Calculated properties

DFT (r2SCAN) gives triclinic Cu3AgAl3 (P1) a bulk modulus B of 124 GPa.
WC gives the (010) surface of NbRuP (Pnma) (7.4 Å film) a vacuum work function of 4.2 eV.
DFT-PBEsol predicts that a copper dopant on a cobalt site (Cu_Co) in orthorhombic FeCoPtNi (Pmmm) (25% Cu) has a near-Fermi-level density of states (DOS, window half-width ≈ 0.4 eV) of 0.808 states/eV per atom, a spin polarisation near the Fermi level of -42.97 %, a M_tot per cell of 20.8 Bohr magnetons and a maximum local spin moment of 2.888 Bohr magnetons.
DFT-PBEsol predicts that a neutral Co vacancy in MnRuCoSi (F-43m) (32-atom cell) has a near-Fermi-level density of states (DOS, window half-width ≈ 0.4 eV) of 0.614 states/eV per atom, a spin polarisation near the Fermi level of 80.41 %, a M_tot per cell of 29.02 Bohr magnetons and a maximum local spin moment of 2.904 Bohr magnetons.
r2SCAN+SOC gives a cadmium dopant on a tin site (Cd_Sn) (next to 3 Cu and 3 Ni) in trigonal Ni2AuCuSn4 (P-3m1) (1 in 16) a near-Fermi-level density of states (DOS, window half-width ≈ 0.4 eV) of 0.438 states/eV per atom.
DFT (r2SCAN) gives the wolframite-type iron vanadate(001) surface (9.5 Å film) (remark: not the ground state) a maximum local spin moment of 4.022 Bohr magnetons.
DFT (r2SCAN) predicts that a neutral Nb vacancy in HfNbMo2N4 (P3m1) (32-atom cell) has a near-Fermi-level density of states (DOS, window half-width ≈ 0.4 eV) of 0.459 states/eV per atom.
DFT (r2SCAN) predicts that orthorhombic ScCuAlSn (Pmmm) has a near-Fermi-level density of states (DOS, window half-width ≈ 0.4 eV) of 0.337 states/eV per atom.
DFT-PBEsol gives a cadmium dopant on a scandium site (Cd_Sc) in orthorhombic BaSc2Te4 (Cmcm) (1 in 8) (remark: doubtful: it relaxed to a cell whose proportions differ from the given one's by over 8%) an energy of substitution of 3.0 eV.
DFT (r2SCAN) gives neutral zinc on the chromium site (Zn_Cr) in rhombohedral ZnB2CrO6 (R-3) (40-atom cell) a near-Fermi-level density of states (DOS, window half-width ≈ 0.4 eV) of 0.241 states/eV per atom, a spin polarisation near the Fermi level of 82.73 %, a M_tot per cell of 4 Bohr magnetons and a maximum local spin moment of 1.714 Bohr magnetons.
HSE12s predicts that the orthorhombic TaIr(001) surface (Pmma) (9.6 Å film) has a near-Fermi-level density of states (DOS, window half-width ≈ 0.4 eV) of 0.642 states/eV per atom.
HSE12s gives a sheet of Cu2TeCl6 a theoretical largest energy gap near the Fermi level of 2.794 eV and a theoretical ε(lowest unoccupied) − ε(highest occupied) of 2.794 eV.